Task: estimate the HSE12s+SOC result for AlGaS4Sr(100) surface (space group #125) (11.0 Å thick film).
Answer: E_vac − E_VBM 7.20 eV

Task: estimate the DFT-LDA result for the (11-20) surface of HgIn4P4S (space group R3m) (6.2 Å film).
Answer: E_vac − E_VBM 5.36 eV

Q: What does HISS give for AlCdCuS3(010) surface (space group #8) (3.8 Å thick film)?
A: The E_vac − E_VBM is 6.57 eV.

Task: estimate the GGA-PBEsol result for cubic lithium sulfide(110) surface (4.0 Å thick film).
Answer: E_vac − E_VBM 5.23 eV

Task: estimate the SOGGA result for a film, in (110) orientation, of ordered Rb0.2K0.8F (parent-cubic {321} orientation, thickness of about 11 Å, with replacement of the outermost potassium by sodium).
Answer: E_vac − E_VBM 5.75 eV

Task: estimate the r²SCAN result for CaO3(100) surface (space group #41) (11.3 Å thick film).
Answer: E_vac − E_VBM 4.95 eV

Q: What does HSE12 give for ordered SrZnGe0.5Sn0.5(11-20) surface (space group #187) (4.5 Å thick film) (remark: doubtful: this k-mesh is coarse for a metal)?
A: The E_vac − E_VBM is 3.45 eV.

Q: What does optB88-vdW give for the (110) surface plane of strontium zirconate (SrZrO3) (space group #15) (11.1 Å thick film)?
A: The E_vac − E_VBM is 4.54 eV.

Q: What does rVV10 give for a free-standing 2D crystal of diindium pentatelluride(II) (3-layer-thick film)?
A: The E_vac − E_VBM is 5.06 eV.

Q: What does HSE give for the (10-10) surface plane of sodium azide (NaN3) (space group #166) (6.3 Å thick film)?
A: The E_vac − E_VBM is 5.94 eV.

Q: What does WC give for GeHgSe(11-20) surface (space group #156) (3.9 Å thick film)?
A: The E_vac − E_VBM is 4.81 eV.

Task: estimate the HSE06+D3 result for a sheet of Ti2PdS6 (space group P-1) (1 layer).
Answer: E_vac − E_VBM 6.15 eV

Q: What does DFT-LDA give for the (10-10) surface plane of strontium telluride (SrTe) (space group #194) (11.9 Å thick film)?
A: The E_vac − E_VBM is 5.33 eV.

Task: estimate the r²SCAN result for N3Sr2Ta(001) surface (space group #15) (12.5 Å thick film).
Answer: E_vac − E_VBM 4.09 eV

Q: What does HISS give for a free-standing 2D crystal of BiSiTe3?
A: The E_vac − E_VBM is 6.03 eV.

Q: What does GGA-PBEsol give for BeTe2Zn(110) surface (space group #122) (8.3 Å thick film)?
A: The E_vac − E_VBM is 5.28 eV.

Task: estimate the GGA-PBEsol result for a film, in (001) orientation, of Ba2CuO8P2 (ca. 13 Å thick, outermost oxygen exchanged for selenium).
Answer: E_vac − E_VBM 5.91 eV

Q: What does HISS give for the (11-20) surface of InAlO3 (space group R3c) (10.3 Å film)?
A: The E_vac − E_VBM is 8.17 eV.

Q: What does HSE give for N2NbOY(010) surface (space group #26) (6.2 Å thick film)?
A: The E_vac − E_VBM is 5.88 eV.

Q: What does GGA-PBEsol give for ordered Hg0.25Zn0.75S0.75Se0.25(11-20) surface (space group #160) (9.8 Å thick film)?
A: The E_vac − E_VBM is 5.79 eV.

Task: estimate the HSE result for the (010) surface of Ca2CdAsBi (space group Cmc21) (8.1 Å film).
Answer: E_vac − E_VBM 3.26 eV

Task: estimate the GGA-PBEsol result for CuPSr(11-20) surface (space group #187) (10.1 Å thick film).
Answer: E_vac − E_VBM 3.21 eV

Task: estimate the GGA-PBEsol result for the (010) surface of InAl2P2As (space group Cm) (4.0 Å film).
Answer: E_vac − E_VBM 5.72 eV

Q: What does GGA-PBEsol give for As4Ga4InN(010) surface (space group #8) (7.8 Å thick film)?
A: The E_vac − E_VBM is 5.09 eV.

Q: What does v2-sregTM give for ordered NaCl0.8Br0.2(110) surface (space group #12) (15.1 Å thick film)?
A: The E_vac − E_VBM is 6.50 eV.

Task: estimate the HSE result for a free-standing 2D crystal of As2S2Se.
Answer: E_vac − E_VBM 6.25 eV

Q: What does GAM give for orthorhombic lanthanum tantalate(110) surface (11.4 Å thick film)?
A: The E_vac − E_VBM is 5.63 eV.

Task: estimate the r²SCAN+D3(BJ) result for BrCs2I3Sn(100) surface (space group #71) (5.8 Å thick film).
Answer: E_vac − E_VBM 4.72 eV

Task: estimate the HSE result for the (100) surface of Cu2CdGeS4 (space group I-42m) (13.6 Å film).
Answer: E_vac − E_VBM 6.53 eV

Q: What does r²SCAN+rVV10 give for AlAsSZn(11-20) surface (space group #160) (3.9 Å thick film)?
A: The E_vac − E_VBM is 6.15 eV.

Q: What does GGA-PBEsol give for InScSe3Zn(010) surface (space group #11) (7.7 Å thick film)?
A: The E_vac − E_VBM is 4.91 eV.

Task: estimate the HSE06+D3 result for a free-standing 2D crystal of AsSe2 (space group #12) (2-layer-thick film).
Answer: E_vac − E_VBM 5.35 eV